compound & symmetry & system & method & result \\
\hline
Sr2NiO4 & I4/mmm & no spin & v2-sregTM & density of electronic states g(E) within roughly 0.4 eV on either side of the Fermi level 1.006 states/eV per atom \\
ordered PtSe$_{1.2}$Te$_{0.8}$ & P-3m1, #164 & - & HSE06 hybrid DFT & density of electronic states g(E) within roughly 0.4 eV on either side of the Fermi level 0.271 states/eV per atom \\
TaV$_3$O$_8$ & R-3, #148 & - & vdW-DF-C09 & density of electronic states g(E) within roughly 0.4 eV on either side of the Fermi level 0.587 states/eV per atom; spin polarisation of the electronic states near the Fermi level 98.19 %; max. atomic spin moment m$_s$ 1.329 Bohr magnetons \\
CrPt9Ag2 & P4/mmm & spins ferromagnetic & HSE03 & density of electronic states g(E) within roughly 0.4 eV on either side of the Fermi level 0.682 states/eV per atom; spin polarisation of the electronic states near the Fermi level 8.30 %; max. atomic spin moment m$_s$ 3.211 Bohr magnetons \\